DFT results

- lithium triniobate (LiNb3O8) [Cmcm, orthorhombic], Li-site Ni, at the allowed chemical potentials that minimize its formation energy: r2SCAN with HSE06 band edges (remark: further charges may be stable) formation energy with Fermi level at valence band top (charge +3) -4.34 eV, formation energy with Fermi level at valence band top (charge +2) -3.68 eV, formation energy with Fermi level at valence band top (charge +1) -2.42 eV, formation energy with Fermi level at valence band top (charge 0) 0.90 eV, formation energy with Fermi level at valence band top (charge -1) 5.74 eV
- marcasite FeTe2 [Pnnm], Fe vacancy, in the growth that favours it most: r2SCAN with HSE06 band edges (remark: further charges may be stable) formation energy with Fermi level at valence band top (charge +2) 1.45 eV, formation energy with Fermi level at valence band top (charge -1) 1.27 eV, formation energy with Fermi level at valence band top (charge -2) 1.75 eV